DFT results

According to r²SCAN+rVV10, the reaction PCl3(g) → PCl2* + Cl* (dissociative adsorption) at two bonded surface atoms (bare Si and bare Si) on H-terminated Si(110) except at the reaction site (slab model with a 1.25 nm² lateral cell) has a change in the pre-reaction adsorption energy on including ZPE of 0.05 eV and a zero-point energy correction to the reaction energy from the separated reactants to the product of 0.05 eV.
At the rev-vdW-DF2 level, the reaction Ru(cymene)(chd)* → Ru(cyclo[C(C(CH3)2)CHCHC(CH3)CHCH])(chd)* + H* on Ru(0001) precovered with 3.8 NH per nm² (1.59 nm² cell, chd: 1,3-cyclohexadiene, cymene: p-cymene) (remark: the barrier may be too high, as the path starts above the reactants' lowest state) shows a TS C···H distance (bond cleavage) of 1.47 Å, an absolute value of the transition-state imaginary frequency, frozen slab of 824 cm^-1, a net adsorbate charge at the transition state from Bader analysis of -0.32 e and a zero-point vibrational energy correction to the forward reaction barrier of -0.26 eV.
At the r²SCAN+rVV10 level, (cyclopentadienyl)tris(dimethylamido)hafnium adsorbed on a full inhibitor layer of ethanethiol (bound by EtSH → C2H5S* + ½ H2; 6.1 per nm²), less one molecule per cell, on clean (110) facet of W (1.48 nm² of surface per supercell) (remark: not checked against measurements) shows an adsorption energy of the intact molecule, negative when bound of -0.61 eV.
At the scalar-relativistic LDA level, the isolated neutral Ne–Sc diatomic system (most stable electronic state found, E = 0 for the dissociated atoms) (remark: not checked against measurements) shows an interaction energy at a separation of 0.125 Å of 10483.0 eV, an interaction energy at a separation of 0.15 Å of 7657.7 eV, an interaction energy at a separation of 0.2 Å of 4421.1 eV, an interaction energy at a separation of 0.25 Å of 2759.6 eV, an interaction energy at a separation of 0.3 Å of 1843.2 eV and an interaction energy at a separation of 0.35 Å of 1304.7 eV.
According to DFT (r2SCAN), an O atom (bonded to 1 In, 1 Ga and 2 Zn; 2.51 Å from the defect) at an O vacancy holding one H (charge +1; as H on metal; the missing O was bonded to 2 In, 1 Ga and 1 Zn; nearest metals Ga at 1.7 Å, Zn at 2.0 Å, In at 2.6 Å, In at 2.9 Å and Ga at 3.2 Å) in amorphous InGaZnO4 of low density (5.53 g/cm³) (remark: such values missed their lab check; a learned potential made the glass) has a ¹⁷O C_Q of -3.33 MHz and a quadrupole asymmetry parameter η of 0.84.
At the LDA on r²SCAN geometries level, the inclusion of four cubically stacked layers on (0001) in Os [P63/mmc] (both faces together) (remark: not checked against measurements) shows a fault energy per unit area of 1593 mJ/m².
According to ωB97M-V//PBE0-D3(BJ), the gas-phase reaction BBr3(NHMe2) → BBr3 + HNMe2 (remark: this method missed its lab check) has a DH_298 (bond dissociation enthalpy) of 145.3 kJ mol⁻¹, a ΔG (298 K, 1 bar) of 93 kJ mol⁻¹, a ΔG (500 K, 1 bar) of 56 kJ mol⁻¹ and a ΔG (700 K, 1 bar) of 21 kJ mol⁻¹.
According to r²SCAN+rVV10, B3-type ZnO with Sr at 25% cation-site occupancy (fully relaxed, single Zn<sub>36</sub>Sr<sub>12</sub>O<sub>48</sub> SQS) (remark: not checked against measurements) has an energy difference from the wurtzite phase, E − E<sub>wurtzite</sub> of 48.0 meV per formula unit.
At the ωB97M(2) with measured sublimation enthalpies and rev-vdW-DF2's formation energy of the solid level, the reaction TaCl5(g) + 2 SiCl4(g) + 13/2 H2(g) → TaSi2(s) + 13 HCl(g) (remark: the same calculation in ωB97M-V missed its lab check) shows a ΔH_298K for the reaction of 8.13 eV.
According to r²SCAN+rVV10, α-Al<sub>2</sub>O<sub>3</sub>(0001) bearing 15.3 bridging OH groups per nm², after uptake of 4.4 HF per nm² (periodic surface cell, 1.37 nm² in area) (remark: a rebuilt layer, which a real surface needn't reach) has a shift of the vacuum level from the unmodified surface, relative to the potential deep in the slab of 1.31 eV.
At the LAK on r²SCAN geometries level, an O atom (bonded to 4 In at 2.15 to 2.19 Å) in amorphous In2O3 (defect-free, quenched sample 1) (remark: such values missed their lab check; a learned potential made the glass) shows a ¹⁷O C_Q of 2.18 MHz.
According to DFT (r2SCAN), a Ga atom (bonded to 5 O at 1.87 to 2.03 Å) in amorphous indium gallium zinc oxide with an atomic ratio of In:Ga:Zn = 1:2:1 (defect-free, melt-quenched sample 1) (remark: such values missed their lab check; a learned potential made the glass) has a ⁷¹Ga quadrupolar coupling constant C_Q of 8.8 MHz and a quadrupole asymmetry parameter η of 0.56.